Calculated properties

Within r2SCAN+rVV10, the (0001) surface of HoIr3Ge7 in R-3c is found to have a workfunction of 4.3 eV.

Within DFT-r2SCAN, the (111) surface of LaAgSb2 in P4/nmm is found to have a workfunction of 3.9 eV.

Al₃Mn(110) in I4/mmm, tetragonal was studied in DFT-r2SCAN, where its workfunction equals 4.3 eV.

Within r2SCAN+rVV10, the (0001) surface of CdSn2Sb2 in R-3m is found to have a workfunction of 4.9 eV.